Within r²SCAN+rVV10, tetrakis(dimethylamido)hafnium adsorbed on a full inhibitor layer of 1-hexyne (bound by BuCCH + OH* → C6H9* + H2O; 5.0 per nm²), less one molecule per cell, on amorphous HfO2 with 6.7 OH per nm² (1.19 nm² cell) (remark: not checked against measurements; one patch of a glass that a learned potential made) is found to have an energy of molecular adsorption, with negative values meaning bound of -0.83 eV.